{"formula": "surface step HCOOH* + F* → HCOO* + HF* on the (111) face of molybdenum", "xc": "rev-vdW-DF2", "remark": "not checked against measurements", "reaction energy (each species adsorbed separately) [eV]": 0.45}
{"formula": "adsorbed Ru monomer on the clean (001) surface of beta-Mo2N", "xc": "rev-vdW-DF2", "remark": "the same calculation in r2SCAN+rVV10 missed its lab check on metal adatoms", "adsorption energy from the free atom (negative if bound) [eV]": -5.619}
{"formula": "pristine Ru(0001)", "case": "O atom (bonded to O, and to 2 Ru of the surface) of intact adsorbed O2, areal coverage of 0.99 per square nanometer", "xc": "r2SCAN ΔSCF on r2SCAN+rVV10 geometries", "remark": "at best metastable, as a reacted form is lower", "core-level O 1s binding energy (from the Fermi level, calibrated to one measured line) [eV]": 531.04}
{"formula": "SiCl3I–TiSi2(131) adsorption system (Strukturbericht C54 substrate, Si/Ti termination, Miller indices in the a < b < c setting)", "xc": "detailed balance with unit sticking on RPBE//rev-vdW-DF2", "remark": "the same calculation in rev-vdW-DF2 missed its lab check on binding energies; an adsorbate has partly split; some starts fell apart, so it may be short-lived", "log10 of the desorption rate constant in s⁻¹ (200 °C)": 8.4, "log10 of the desorption rate constant in s⁻¹ (300 °C)": 9.7, "log10 of the desorption rate constant in s⁻¹ (400 °C)": 10.6}
{"formula": "decomposition CH2NH2* → CH2NH* + H* over Al-terminated γ-TiAl(110)", "xc": "harmonic transition-state theory on optB88-vdW//rev-vdW-DF2", "remark": "the same calculation in rev-vdW-DF2 missed its lab check on barriers", "log10 of the forward rate constant in s⁻¹ (200 °C)": 4.0, "log10 of the forward rate constant in s⁻¹ (300 °C)": 5.6, "log10 of the forward rate constant in s⁻¹ (400 °C)": 6.7, "log10 of the backward rate constant in s⁻¹ (300 °C, per site at unit coverages)": 1.6}
{"formula": "amorphous In-Ga-Zn oxide (In:Ga:Zn = 2:2:1)", "case": "Zn atom (bonded to 4 O at 1.91 to 2.08 Å) (the highest in coupling of 3 such), defect-free, quenched sample 1", "xc": "r2SCAN meta-GGA", "remark": "such values missed their lab check; a learned potential made the glass", "quadrupole coupling C_Q of ⁶⁷Zn [MHz]": 26.2, "field-gradient asymmetry η": 0.68}
{"formula": "amorphous HfO2 with 6.7 OH per nm²", "case": "reaction OH* + EtSH → SEt* + H2O (EtSH = ethanethiol), 1.19 nm² cell", "xc": "r2SCAN+rVV10", "remark": "not checked against measurements; one patch of a glass that a learned potential made", "reaction energy (from the separated reactants to the adsorbed products) [eV]": -0.84, "reaction energy (from the separated reactants to the separated products) [eV]": 0.13, "reaction energy (from the separated reactants to the separated products, with the surface annealed) [eV]": 0.02, "desorption energy of the gaseous product [eV]": 0.96}
{"formula": "the gas-phase dissociative ionization e⁻ + C2F3Cl → CFClCF + F⁺ + 2 e⁻", "case": "parent molecule: chlorotrifluoroethylene", "xc": "CCSD(T)//ωB97X-D3(BJ)", "thermochemical threshold energy at 0 K [eV]": 22.73}